DFT results

cubic Mo [Im-3m, no. 229], pair of substitutional ruthenium (replacing molybdenum) and interstitial nitrogen atoms, 4.84 Å pair in a 108-site cell, 1 host atom common to both first shells, N–Mo coordination number 6 / PBEsol on rescaled r2SCAN geometries (remark: not checked against measurements; the interaction reaches far, so further shells and periodic images may matter) / binding energy (positive for attraction) 0.198 eV